Simulation summary

formula & space group & method & remark & formation energy from the elements [eV per atom] \\
\hline
Cl3 Cs1 Ga1 & P-1, triclinic & DFT (LDA) & doubtful: it includes the strain energy of another functional's geometry & -1.7 \\
Ag1 In1 Y2 & P4/mmm, tetragonal & vdW-DF3-opt1 & - & -0.5 \\
Cl6 Hg1 Pd1 Tl2 & C2/m, monoclinic & SevenNet-l3i5 (machine-learned potential) & - & -0.8 \\
Al1 Ba1 Pd1 Sr1 & R3m, rhombohedral & DFT-PBEsol & - & -0.4 \\
S2 Ta3 & I4/mmm, tetragonal & r2SCAN+rVV10 & - & -0.8 \\
Hg1 Pb2 Se4 Sn1 & P2/m, monoclinic & DFT (LDA) & - & -0.4 \\
Al2 Cu4 Sc1 Ti1 & P4/mmm, tetragonal & DFT-HSE06 & - & -0.4 \\
Ag1 Cu1 Ga2 S3 Te1 & Cm, monoclinic & DFT-r2SCAN & - & -0.5 \\
Sr2AgAl & Amm2 & DFT (LDA) & - & -0.2 \\
Al1 Fe2 & I4/mcm, tetragonal & DFT-PBEsol & - & 0.1 \\
S1 Se1 Te2 Zr2 & R3m, rhombohedral & DFT-HSE06 & doubtful: it includes the strain energy of another functional's geometry & -1.2 \\
C1 Si1 Ti2 & P4/mmm, tetragonal & MS1 & - & -0.2 \\
Ge2 La6 S3 Se1 & C2, monoclinic & DFT (LDA) & doubtful: it includes the strain energy of another functional's geometry & -1.8 \\
Be3 Cd3 S5 Te1 & P3m1, trigonal & DFT-r2SCAN & - & -0.8 \\
silver aluminum oxide (AgAlO2) & P63/mmc, hexagonal & DFT-r2SCAN & - & -2.2 \\
C1 Mg1 Ti2 & R-3m, rhombohedral & PET-OMAD-S (machine-learned potential) & - & -0.5 \\